First-principles data

## Ga₂Au₂Ba (#139), Pd_{Au}, 1 of 10 replaced
HSE06 results
substitution energy: -0.39 eV

## K2HfNbO6 (Fm-3m), Ba substituting for K, 1 in 8
BEEF-vdW results
remark: doubtful: it includes the strain energy of another functional's geometry
substitution energy: -4.46 eV

## Au4GeSb3 (Pm-3m), Ni substituting for Au (next to 6 Sb), 1 in 16
r²SCAN results
remark: doubtful
substitution energy: -0.18 eV

## zirconium monotelluride (#187), Na_{Zr}, 1 of 18 replaced
GGA-PBEsol results
substitution energy: 1.58 eV

## Ru₂Ca₂O₇ (#74), Ir_{Ru} (site 1 of 2), 1 of 8 replaced
GGA-PBEsol results
remark: doubtful
substitution energy: 0.56 eV

## Zn₂CdBeS₄ (#8), P_{S} (site 1 of 8), 1 of 16 replaced
r2SCAN+rVV10 results
remark: doubtful: it includes the strain energy of another functional's geometry
substitution energy: 2.45 eV

## Ga₂Ag₂SSe₃ (#5), Ge_{Ga}, 1 of 8 replaced
r2SCAN+rVV10 results
remark: doubtful: it includes the strain energy of another functional's geometry
substitution energy: 1.98 eV

## fluorite-type PtSn2 (Fm-3m), In substituting for Pt, 1 in 8
HSE06 results
remark: doubtful
substitution energy: 2.98 eV

## Pt₃RuY₄ (#123), Hf_{Y} (14-fold site), 1 of 16 replaced
r²SCAN results
substitution energy: -0.11 eV

## hexagonal GST-147 (#164), Ru_{Ge}, 1 of 4 replaced
PET-MAD-S 1.6 (machine-learned potential) results
remark: doubtful: it includes the strain energy of another functional's geometry
substitution energy: 0.49 eV

## Ti₈C₄O₃ (#12), Si_{C} (site 3 of 3), 1 of 8 replaced
r²SCAN results
substitution energy: 4.05 eV

## Pb₇S₂Te₅ (#2), Sb_{Pb} (next to 6 Te), 1 of 14 replaced
optB88-vdW results
remark: doubtful: it includes the strain energy of another functional's geometry
substitution energy: 1.27 eV